{"compound": "CaAu6Si2", "space_group": "P4/mmm", "system": "Cu_Au center (14-fold site), site fraction 1/24", "method": "r2SCAN", "remark": "doubtful", "ΔE_sub [eV]": 0.20}
{"compound": "VSnO2", "space_group": "R-3m", "system": "Bi_Sn center, site fraction 1/7", "method": "r2SCAN", "cell parameter a [Å]": 3.099, "c lattice constant [Å]": 19.88, "mean distance between the dopant and its 2 nearest neighbours [Å]": 2.324, "change in average atomic volume [%]": 1.976}
{"compound": "TaWCo3Ni3", "space_group": "Amm2", "method": "r2SCAN+rVV10", "mean density of states in a window of roughly ±0.4 eV centred on EF [states/eV per atom]": 0.673}
{"compound": "Cd5S3Se2", "space_group": "Imm2", "system": "(010) surface, 10.5 Å film", "method": "PET-OMAD-S+D3(BJ) (machine-learned potential)", "surface energy per unit area [J/m^2]": 0.58}
{"compound": "SrAg2Te2", "space_group": "P-3m1", "method": "HISS", "calculated max. energy gap near EF [eV]": 2.242, "calculated energy gap between occupied and unoccupied states [eV]": 2.242}
{"compound": "Hf2Zr2Al3", "space_group": "P6/mmm", "system": "Nb_Zr center, site fraction 1/12", "method": "PET-MAD-S 1.6 (machine-learned potential)", "ΔE_sub [eV]": 0.66}
{"compound": "Pd3NiSe8", "space_group": "C2/m", "system": "2D form, number of layers: 1", "method": "PBEsol+DMFT", "calculated band-gap energy [eV]": 0.38}
{"compound": "La12Y3In", "space_group": "P4/mmm", "system": "neutral La_Y center (site 1 of 2), 32-atom supercell, referenced to the pure elements", "method": "r2SCAN", "formation energy E_f [eV]": -0.05}
{"compound": "La4AsTe3", "space_group": "Cmmm", "system": "Cl_Te center (site 2 of 2), site fraction 1/12", "method": "HSE06", "remark": "doubtful: it includes the strain energy of another functional's geometry", "ΔE_sub [eV]": 0.40}
{"compound": "La2WMoC3", "space_group": "Cm", "system": "(010) face, 8.5 Å slab", "method": "PET-OMAD-S (machine-learned potential)", "surface energy per unit area [J/m^2]": 1.73}
{"compound": "Mo4SSe2Te5", "space_group": "Cm", "system": "As_Se center (site 2 of 2), site fraction 1/4", "method": "SevenNet-0 (machine-learned potential)", "remark": "doubtful: it includes the strain energy of another functional's geometry", "ΔE_sub [eV]": 0.83}
{"compound": "RbAg3Se2", "space_group": "C2/m", "system": "neutral Se_i center, cell size N_atoms = 36", "method": "HSE06", "calculated max. energy gap near EF [eV]": 1.179, "calculated energy gap between occupied and unoccupied states [eV]": 1.179}
{"compound": "Hf4Ti3C3N4", "space_group": "R3m", "system": "Mn substituting for Ti (site 2 of 3), 16.7% Mn", "method": "r2SCAN", "mean density of states in a window of roughly ±0.4 eV centred on EF [states/eV per atom]": 0.286, "spin polarisation of the electronic states near the Fermi level [%]": 11.66, "M_tot per cell [Bohr magnetons]": 4.626, "maximum site-projected spin moment [Bohr magnetons]": 4.108}
{"compound": "TiTa2VC3", "space_group": "R3m", "system": "neutral Ta interstitial, 28-atom cell", "method": "MS-PBEl", "mean density of states in a window of roughly ±0.4 eV centred on EF [states/eV per atom]": 0.439}
{"compound": "BeCdZn2S4", "space_group": "Cm", "system": "Cl_S center (site 1 of 8), site fraction 1/16", "method": "MACE-MPA-0 (machine-learned potential)", "ΔE_sub [eV]": 0.00}
{"compound": "Sr2LaTe3", "space_group": "P-3m1", "method": "PET-MAD-S 1.6 (machine-learned potential)", "C44 [GPa]": 29.30, "ν_VRH": 0.308, "longitudinal wave speed cL in a polycrystal [km/s]": 3.368, "transverse wave speed cT in a polycrystalline solid [km/s]": 1.775, "Debye temperature from elastic constants [K]": 178.5}
{"compound": "SrAl2Ge2O8", "space_group": "P-3", "system": "N_O center (2-fold site), site fraction 1/24", "method": "r2SCAN", "M_tot per cell [Bohr magnetons]": 1, "maximum site-projected spin moment [Bohr magnetons]": 0.659}
{"compound": "MgHg2SeTe2", "space_group": "Cm", "method": "PBEsol", "lowest ω_opt(Γ) (< 0 if imaginary) [cm⁻¹]": 22.79}
{"compound": "AgCuCdSiSe4", "space_group": "I-4", "system": "Bi_Cd center, site fraction 1/4", "method": "M11", "remark": "doubtful: the k-mesh, or the interpolation on it, may be too coarse", "calculated energy gap between occupied and unoccupied states [eV]": 0.000, "M_tot per cell [Bohr magnetons]": 0.500, "maximum site-projected spin moment [Bohr magnetons]": 0.158}
{"compound": "Sr2Au3Ga", "space_group": "Pmm2", "method": "PET-OMAD-S (machine-learned potential)", "atomic volume [Å^3/atom]": 24.4}
{"compound": "MgBi2O4", "space_group": "C2/m", "system": "(010) surface, 6.7 Å film", "method": "HSE06", "surface energy per unit area [J/m^2]": 0.63}
{"compound": "gadolinium vanadate", "space_group": "I41/amd", "system": "P_O center, site fraction 1/24", "method": "r2SCAN", "M_tot per cell [Bohr magnetons]": 43, "maximum site-projected spin moment [Bohr magnetons]": 6.937}
{"compound": "MgZr3Ir2NiAl2", "space_group": "Amm2", "method": "r2SCAN", "mean density of states in a window of roughly ±0.4 eV centred on EF [states/eV per atom]": 0.601}
{"compound": "IrNi5", "space_group": "P-62m", "system": "(10-10) face, 7.5 Å slab", "method": "HSE03", "remark": "doubtful: it includes the strain energy of another functional's geometry", "surface energy per unit area [J/m^2]": 1.54}
{"compound": "Ce3AlN", "space_group": "Pm-3m", "system": "Pb_Al center, site fraction 1/7", "method": "r2SCAN", "remark": "doubtful", "ΔE_sub [eV]": -0.90}
{"compound": "CsCuF3", "space_group": "P4/mbm", "system": "(100) face, 6.4 Å slab", "method": "r2SCAN", "electron affinity (EA) [eV]": 5.34}
{"compound": "calcium tin oxide", "space_group": "R-3", "system": "Co_Sn center, site fraction 1/8", "method": "PBEsol", "remark": "doubtful", "ΔE_sub [eV]": 3.38}
{"compound": "SrIn2I4", "space_group": "C2/m", "system": "Te_I center (3-fold site), site fraction 1/20", "method": "r2SCAN+rVV10", "cell parameter a [Å]": 15.28, "cell length b [Å]": 4.705, "c lattice constant [Å]": 10.49, "mean distance between the dopant and its 3 nearest neighbours [Å]": 3.037, "change in average atomic volume [%]": -0.896}
{"compound": "LuAgTe2", "space_group": "P-421m", "system": "(100) face, 6.9 Å slab", "method": "HSE06", "surface energy per unit area [J/m^2]": 0.34}
{"compound": "Mg3Y3IrPt2", "space_group": "P-62m", "system": "(10-10) face, 6.3 Å slab", "method": "HSE06", "remark": "doubtful: it includes the strain energy of another functional's geometry", "surface energy per unit area [J/m^2]": 1.22}
{"compound": "SnGe3SeTe3", "space_group": "Cm", "system": "neutral V_Te center (next to 4 Ge and 2 Sn), cell size N_atoms = 48", "method": "HSE06", "remark": "doubtful", "calculated max. energy gap near EF [eV]": 0.256}
{"compound": "calcium orthovanadate", "space_group": "C2/m", "system": "Zr_V center, site fraction 1/8", "method": "r2SCAN", "cell parameter a [Å]": 10.08, "cell length b [Å]": 5.566, "c lattice constant [Å]": 6.774, "mean distance between the dopant and its 4 nearest neighbours [Å]": 1.954, "change in average atomic volume [%]": 3.320}